r²SCAN predicts that an O vacancy with added NH near the interface of amorphous HfO2 on amorphous In2O3 (1.0 Å into the amorphous HfO2 from interface 1) (remark: one site in one model; one charge is only metastable; the passivant doesn't stay bonded at the defect; the defect moves or rebonds away from this site; a nearby site is lower; a lower state of another sort isn't counted; includes a wider rearrangement of the stack; its depth differs with its charge; the same calculation in HSE06 missed its lab check) has a +5/+4 trap level above the valence band edge of amorphous In2O3 of 1.13 eV.